Calculated properties

r²SCAN+rVV10 predicts that Al15VTe8S16 in Pc has a density of 3.27 g/cm³, an energy above competing phases of 30 meV/atom and a cohesive energy of 4.26 eV/atom.

r²SCAN+rVV10 gives Bi2Ni(TeO6)(SeO4)2 in P-31c a density of 5.83 g/cm³, an energy above competing phases of 69 meV/atom and a cohesive energy of 3.86 eV/atom.

r2SCAN predicts that KBa3Ge2Ta2O12 in Pn-3m has a density of 7.34 g/cm³, an energy above competing phases of 153 meV/atom, a cohesive energy of 5.90 eV/atom and a states at Fermi level of 0.14 per eV per atom.

r²SCAN+rVV10 predicts that (H3O)HgF3 in R-3 has a density of 5.67 g/cm³, an energy above competing phases of 36 meV/atom and a cohesive energy of 3.10 eV/atom.

r2SCAN predicts that Cr5Te6 in R-3 has a density of 6.27 g/cm³, an energy above competing phases of 2 meV/atom, a cohesive energy of 3.26 eV/atom and a states at Fermi level of 0.35 per eV per atom.

r2SCAN gives V8GeSi9As6 in Cm a density of 5.78 g/cm³, an energy above competing phases of 46 meV/atom, a cohesive energy of 4.60 eV/atom and a states at Fermi level of 0.36 per eV per atom.

r2SCAN gives Ta4BTe8 in Pbam a density of 8.10 g/cm³, an energy above competing phases of -31 meV/atom, a cohesive energy of 4.77 eV/atom and a states at Fermi level of 0.23 per eV per atom.

r2SCAN predicts that Li6Mg2Cd3ZnTe6Br6 in Pm has a density of 4.02 g/cm³, an energy above competing phases of 33 meV/atom and a cohesive energy of 2.84 eV/atom.

r2SCAN predicts that MnRh3GaSi in P3m1 has a density of 9.58 g/cm³, an energy above competing phases of 32 meV/atom, a cohesive energy of 5.24 eV/atom and a states at Fermi level of 0.42 per eV per atom.

r2SCAN gives Li2Mg2Si3Te3Se6 in P1 a density of 3.83 g/cm³, an energy above competing phases of 74 meV/atom and a cohesive energy of 3.42 eV/atom.

r2SCAN predicts that Ba3(O2)4 in Pmma has a density of 4.52 g/cm³ and a cohesive energy of 4.29 eV/atom.

Measurements on LuVO4 (zircon type, I41/amd) find a density of 6.23 g/cm³. r²SCAN+U predicts that scheelite lutetium orthovanadate has a density of 7.09 g/cm³ and an energy above competing phases of 19 meV/atom.

r2SCAN predicts that Zr4Ta9C11 in P-3m1 has a density of 11.87 g/cm³, an energy above competing phases of 12 meV/atom, a cohesive energy of 8.24 eV/atom and a states at Fermi level of 0.28 per eV per atom.

r2SCAN predicts that Mg2Sn5Te8 in P-3m1 has a density of 5.50 g/cm³, an energy above competing phases of 31 meV/atom, a cohesive energy of 2.96 eV/atom and a states at Fermi level of 0.29 per eV per atom.

r2SCAN gives KNa2BiTe3 in P213 a density of 4.63 g/cm³, an energy above competing phases of 41 meV/atom and a cohesive energy of 2.59 eV/atom.

r²SCAN+D4 gives RhMoTe4 in C2/m a density of 7.83 g/cm³ and a states at Fermi level of 0.323 per eV per atom.

r2SCAN predicts that Cu3SeBr2 in Imm2 has a density of 5.40 g/cm³, an energy above competing phases of 31 meV/atom, a cohesive energy of 3.11 eV/atom and a states at Fermi level of 0.52 per eV per atom.

r²SCAN+rVV10 gives MgHgTe2 in P3m1 a density of 5.85 g/cm³, an energy above competing phases of 15 meV/atom and a cohesive energy of 2.47 eV/atom.

r2SCAN predicts that ScZrTe2 in P-3m1 has a density of 6.57 g/cm³, an energy above competing phases of 121 meV/atom, a cohesive energy of 4.66 eV/atom and a states at Fermi level of 0.80 per eV per atom.

Experiment gives Zn (hcp, P63/mmc) a density of 7100 kg/m³ (293 K) and a cohesive energy of 1.35 eV per atom (0 K). r2SCAN predicts that hcp zinc (no spin) has a density of 7.55 g/cm³, a cohesive energy of 1.46 eV/atom and a states at Fermi level of 0.185 per eV per atom.

r2SCAN gives NbPt in P4/nmm a density of 14.62 g/cm³, a cohesive energy of 6.65 eV/atom and a states at Fermi level of 0.634 per eV per atom.

r2SCAN gives NaSc2Ti6Mo2N11 in R-3m a density of 5.60 g/cm³, an energy above competing phases of 25 meV/atom, a cohesive energy of 6.20 eV/atom and a states at Fermi level of 0.31 per eV per atom.

In the lab, Bi2CuO4 (P4/ncc) shows a density of 8.5 g/cm³ (kusachiite). r²SCAN+U predicts that kusachiite (copper bismuth oxide) has a density of 8.57 g/cm³ and an energy above competing phases of -29 meV/atom.

r2SCAN gives zinc orthoborate in P-1 a density of 4.19 g/cm³, an energy above competing phases of 25 meV/atom and a cohesive energy of 5.16 eV/atom.